Calculated properties

PET-OMAD-S (machine-learned potential) gives Cd2SSe (space group P-4m2, no. 115) (P-4m2 chemical order, 33% hetero-pairs) a volume of 26.4 Å³/atom. DFT-PBE gives Ga2PAs (space group Cm) (+3% biaxial strain in the (001) plane) a volume of 23.1 Å³/atom. DFT-PBE gives Ti7NbC4 (space group R3m) (+2.4% biaxial strain in the (10-10) plane) a volume of 13.9 Å³/atom. PET-OMAD-S (machine-learned potential) gives TaVCSi (space group R3m, no. 160) a volume of 12.5 Å³/atom. PBE+D3(BJ) gives In2GaAlO6 (space group P-6m2) (+2.4% biaxial strain in the (0001) plane) a volume of 11.9 Å³/atom. vdW-DF2 predicts that Ta2MoN3 (space group P-6, no. 174) has a volume of 12.2 Å³/atom. DFT-PBE gives Ge2Si3O10 (space group C2, no. 5) (remark: doubtful: it relaxed to a cell whose proportions differ from the given one's by over 8%) a volume of 23.1 Å³/atom. DFT (LDA) predicts that In2PSb (space group P-4m2) has a volume of 29.0 Å³/atom. PW91 predicts that TlAlH4 (space group I4/mcm, no. 140) (+1.5% equibiaxial strain in (001)) has a volume of 12.2 Å³/atom. MACE-MPA-0 (machine-learned potential) predicts that Na2H4NiSe2O10 (space group P-1) (+1% biaxial strain in the (100) plane) has a volume of 11.4 Å³/atom. DFT-PBE predicts that Zn5S2Se2Te (space group R3m, no. 160) (+2.4% equibiaxial strain in (10-10)) has a volume of 24.0 Å³/atom. DFT-r2SCAN gives PdAuSn8 (space group C222, no. 21) (-1.5% equibiaxial strain in (100)) a volume of 24.5 Å³/atom.